Calculated properties

When one CH4 molecule in GeSe$_{2}$ in the amorphous state (energetically preferred site in one glass model, centered 1.9 Å from the nearest atom of the unperturbed network, closest approach H–Se at 2.99 Å) is calculated with r2SCAN+rVV10 (remark: not checked against measurements; a learned potential made the glass; counted from a lower form of the glass), the energy of solution from the gas phase (negative if energetically favourable) is -0.24 eV and the ZPE term in the dissolution energy is 0.04 eV. When an extra Ni atom in amorphous phosphosilicate with eight Si per P (defect charge -1, E$_{F}$ at mid-gap, mean over cells (lowest-energy site in each)) is calculated with PBEsol on r2SCAN geometries (remark: not checked against measurements; the glass is a bond-switching model), the E$_{sol}$ (ref. bulk Ni) is 3.63 eV and the E$_{sol}$ (ref. free Ni atom) is -1.83 eV. We ran RPBE on r2SCAN geometries on Si$_{\mathrm{B}}$ in B$_{2}$Zr (P6/mmm) (rich limits from the elemental reference phases or the onset of spontaneous vacancy formation, neglecting secondary compound phases) (remark: not checked against measurements; may not be converged with the cell's size) and found that its dissolution energy of Si from bulk Si (Zr-rich) is 0.65 eV and its dissolution energy of Si from bulk Si (B-rich) is 2.14 eV. We ran r2SCAN+rVV10 on r2SCAN geometries on La interstitial in a-La$_{2}$Si$_{2}$O$_{7}$ (defect charge +2, E$_{F}$ at mid-gap, mean over cells (lowest-energy site in each)) (remark: not checked against measurements; a learned potential made the glass; charge or spin leaves the guest in some cells) and found that its E$_{sol}$ (ref. bulk La) is -3.54 eV and its E$_{sol}$ (ref. free La atom) is -7.76 eV. We ran RPBE on r2SCAN geometries on Zn$_{\mathrm{Si}}$ in CoSi$_{2}$ (Fm$\bar{3}$m) (remark: not checked against measurements) and found that its solution energy of Zn relative to bulk Zn and bulk Si is 1.21 eV. When P trapped at a vacancy in W (Pm-3n) (the lowest of the inequivalent W sites, P next to 10 W, including the vacancy's formation, P taken from PH3 with release of H2) is calculated with DFT (r2SCAN) (remark: not checked against measurements), the solution energy without ZPE correction is 1.06 eV and the zero-point-corrected energy of solution ΔE$_{sol}$ is 0.86 eV. When Y$_{\mathrm{Os}}$ in Os (P6$_{3}$/mmc) is calculated with DFT (r2SCAN) (remark: not checked against measurements), the dissolution energy of Y, referenced to bulk Y is 2.11 eV. We ran r2SCAN+rVV10 on rescaled r2SCAN geometries on B bound to the C vacancy in AlCV$_{2}$ (P6$_{3}$/mmc) (6-fold V-coordinated B, relative to the defect-free host, chemical potentials of α-rhombohedral B and pure C) (remark: not checked against measurements) and found that its solution energy without ZPE correction is 0.79 eV. When Cr on Ni's site in Ni2Al3 (P-3m1) is calculated with DFT (r2SCAN) (remark: not checked against measurements), the solution energy of Cr relative to bulk Cr and bulk Ni is 2.34 eV. We ran RPBE on r2SCAN geometries on Si$_{\mathrm{N}}$ in NV$_{2}$ (P$\bar{3}$1m) (lowest-energy inequivalent site) (remark: not checked against measurements) and found that its defect formation energy of dissolved Si, chemical potentials set by bulk Si and N$_{2}$ is 4.78 eV. When an extra Co atom in amorphous SrTiO3 (charge +2, Fermi level at mid-gap, mean over cells' lowest sites) is calculated with PBEsol on r2SCAN geometries (remark: not checked against measurements; a learned potential made the glass), the E$_{sol}$ (ref. bulk Co) is 0.91 eV and the E$_{sol}$ (ref. free Co atom) is -4.91 eV. We ran PBEsol on rescaled r2SCAN geometries on F trapped at a vacancy of N in Nb2N (P-31m) (the lowest of the inequivalent N sites, F next to 6 Nb, including the vacancy's formation, F taken from F2 gas, removed N referred to the pure element) (remark: not checked against measurements) and found that its solution energy without ZPE correction is 2.34 eV and its solution energy E$_{sol}$ with r²SCAN ZPE is 2.36 eV. When Rh interstitial in a-Ta$_{2}$N (initial guess: largest voids, structure relaxed, mean across sites) is calculated with PBEsol on r2SCAN geometries (remark: not checked against measurements; a learned potential made the glass; an estimate, as the glass settled further at some sites), the E$_{sol}$ (ref. bulk Rh) is -0.62 eV. When In$_{\mathrm{Ta}}$ in N$_{5}$Ta$_{4}$ (I4/m) (rich limits from the elemental reference phases or the onset of spontaneous vacancy formation, neglecting secondary compound phases) is calculated with DFT (r2SCAN) (remark: not checked against measurements), the dissolution energy of In from bulk In (Ta-rich) is 4.25 eV and the dissolution energy of In from bulk In (N-rich) is 2.29 eV. When Hf$_{\mathrm{Si}}$ in NiSi$_{2}$ (Fm$\bar{3}$m) (rich limits from the elemental reference phases or the onset of spontaneous vacancy formation, neglecting secondary compound phases) is calculated with RPBE on r2SCAN geometries (remark: not checked against measurements), the dissolution energy of Hf from bulk Hf (Ni-rich) is -0.37 eV and the dissolution energy of Hf from bulk Hf (Si-rich) is 0.10 eV. We ran optB86b-vdW on r2SCAN geometries on Be$_{\mathrm{Ni}}$ in AlNi (Pm$\bar{3}$m) (rich limits from the elemental reference phases or the onset of spontaneous vacancy formation, neglecting secondary compound phases) (remark: not checked against measurements) and found that its dissolution energy of Be from bulk Be (Ni-rich) is 1.40 eV and its dissolution energy of Be from bulk Be (Al-rich) is 0.34 eV. We ran r2SCAN+rVV10 on r2SCAN geometries on In interstitial in a-LaAlO$_{3}$ (defect charge +2, E$_{F}$ at mid-gap, mean over cells (lowest-energy site in each)) (remark: not checked against measurements; a learned potential made the glass) and found that its E$_{sol}$ (ref. bulk In) is 1.20 eV and its E$_{sol}$ (ref. free In atom) is -1.45 eV. When Li on Nb's site in NbSi2 (P6222) is calculated with optB86b-vdW on r2SCAN geometries (remark: not checked against measurements), the solution energy of Li relative to bulk Li and bulk Nb is 2.37 eV. When Mn$_{\mathrm{O}}$ in IrO$_{2}$ (P4$_{2}$/mnm) (rich limits from the elemental reference phases or the onset of spontaneous vacancy formation, neglecting secondary compound phases) is calculated with PBEsol on r2SCAN geometries (remark: not checked against measurements), the dissolution energy of Mn from bulk Mn (Ir-rich) is 3.15 eV and the dissolution energy of Mn from bulk Mn (O-rich) is 4.47 eV. When Ga interstitial in a-Ta$_{50}$N$_{32}$O$_{18}$ (initial guess: largest voids, structure relaxed, mean across sites) is calculated with PBEsol on r2SCAN geometries (remark: not checked against measurements; a learned potential made the glass), the E$_{sol}$ (ref. bulk Ga) is 0.60 eV. When P$_{\mathrm{i}}$ in O$_{2}$Ru (P4$_{2}$/mnm) (stablest site, P surrounded by 3 O atoms, host Ru shifted off lattice sites, P extracted from PH$_{3}$ with H$_{2}$ evolved) is calculated with RPBE on rescaled r2SCAN geometries (remark: not checked against measurements; run without spin, though r2SCAN would give the crystal moments), the solution energy without ZPE correction is 0.33 eV and the solution energy E$_{sol}$ with r²SCAN ZPE is 0.22 eV. We ran r2SCAN+rVV10 on one triplet O2 molecule in amorphous Al2O3 (at one cell's lowest site, centred 2.23 Å from the nearest atom of the undisturbed glass, closest contact O to O 2.41 Å) (remark: not checked against measurements; a learned potential made the glass; the search can miss sites where the gas takes an electron or reacts) and found that its energy of solution from the gas phase (negative if energetically favourable) is 0.51 eV and its ZPE term in the dissolution energy is 0.05 eV. When one sulfur atom captured by a single vacancy in Co (Fm$\bar{3}$m) (ferromagnetic state, S–Co coordination number 12, including the cost of creating the vacancy, S from gaseous S$_{2}$) is calculated with r2SCAN on rescaled RPBE geometries (remark: not checked against measurements; this functional tends to overestimate metals' moments), the solution energy without ZPE correction is 0.57 eV. We ran r2SCAN+rVV10 on one Ne atom in Al$_{2}$SiO$_{5}$ in the amorphous state (energetically preferred site in one glass model, centered 2.95 Å from the nearest atom of the unperturbed network, closest approach Ne–O at 2.98 Å) (remark: not checked against measurements; a learned potential made the glass; bonds of the glass change) and found that its energy of solution from the gas phase (negative if energetically favourable) is -0.15 eV and its ZPE term in the dissolution energy is 0.01 eV.